Computed values

Compound	System	Functional	Remark	Base-10 logarithm of the forward reaction rate constant in s⁻¹ at 200 °C	Base-10 logarithm of the forward reaction rate constant in s⁻¹ at 300 °C	Base-10 logarithm of the forward reaction rate constant in s⁻¹ at 400 °C	Base-10 logarithm of the per-site reverse rate constant in s⁻¹ at 300 °C and unit coverages
Mo(CH3C(O)CC(CH3)O)(acac)* → Mo(acac)* + CH3C(O)CC(CH3)O* on the Mo(110) surface	acac: acetylacetonate	harmonic transition-state theory on r2SCAN+rVV10//rev-vdW-DF2	the same calculation in rev-vdW-DF2 missed its lab check on barriers; the barrier may be too low, as DFT didn't follow the whole path; the barrier may be far too high, as the path may not begin at the reactant's lowest pose; DFT didn't follow the whole path	-5.2	-1.9	0.4	0.8